DFT results

Within PET-OMat-S (machine-learned potential), Ti$_2$TaMoRh$_2$ (P4mm) is found to have a bulk modulus B of 169 GPa.
Within r2SCAN, ScAgZnAl (F-43m) (on the lattice of ScCuZnAl) is found to have a bulk modulus B of 154 GPa.
Au6BBi2 (Fm-3m) (on the lattice of Pd6BBi2) was studied in r2SCAN, where its bulk modulus B equals 239 GPa.
Within SevenNet-0 (machine-learned potential), Y$_4$Ru$_4$Ga (C2/m) (constrained to the Y$_4$Co$_4$Ga lattice) is found to have a bulk modulus B of 144 GPa.
Nb$_3$C$_2$ (P4/mbm) was studied in PET-MAD-S 1.6 (machine-learned potential), where its bulk modulus B equals 229 GPa.
Within PET-OMat-S (machine-learned potential), Co$_4$Sn (R-3m) is found to have a bulk modulus B of 136 GPa.
Ti2WCr2Mo (C2/m) was studied in MACE-MPA-0 (machine-learned potential), where its bulk modulus B equals 207 GPa.
Within r2SCAN, Ag$_2$CaBr$_4$ (C2/m) is found to have a bulk modulus B of 22 GPa.
Within PET-OMat-S (machine-learned potential), NiGeO2 (P1) is found to have a bulk modulus B of 74 GPa.
NiAu$_2$Sn$_4$ (R-3m) was studied in PBEsol, where its bulk modulus B equals 90 GPa.
Within PET-OMat-S (machine-learned potential), MnRh$_5$Cu$_2$ (I4/mmm) is found to have a bulk modulus B of 170 GPa.
PaAsSe (P4/nmm) was studied in r2SCAN (remark: doubtful), where its bulk modulus B equals 76 GPa.
BaBi$_2$S$_6$ (P-31m) was studied in PBEsol, where its bulk modulus B equals 34 GPa.
SnGe$_3$Si$_6$ (I-4m2) was studied in PET-OMAD-S (machine-learned potential), where its bulk modulus B equals 74 GPa.
Within PET-OMat-S (machine-learned potential), Cd$_4$MnSe$_4$Te (I-4) is found to have a bulk modulus B of 42 GPa.
PtLi (Pmmn) (constrained to the PtPd lattice) was studied in PBEsol, where its bulk modulus B equals 61 GPa.
Li2Ta2SeTe3 (P3m1) was studied in r2SCAN, where its bulk modulus B equals 59 GPa.
Fe$_3$As (Pm-3m) was studied in optB88-vdW, where its bulk modulus B equals 125 GPa.
Within PET-OMat-S (machine-learned potential), SrCuAs (I41md) is found to have a bulk modulus B of 55 GPa.
TaW2Ti4Cu2 (C2/m) was studied in PBEsol, where its bulk modulus B equals 163 GPa.
Sr$_5$Bi$_2$OTe (P4/mmm) was studied in r2SCAN, where its bulk modulus B equals 39 GPa.
Within r2SCAN, Hf6GeSi (Pm-3) is found to have a bulk modulus B of 122 GPa.
Within rev-vdW-DF2, 1T-VS2 (P-3m1) is found to have a bulk modulus B of 50 GPa.
Hf$_2$VTe$_6$ (C2/m) was studied in r2SCAN+D3(BJ), where its bulk modulus B equals 26 GPa.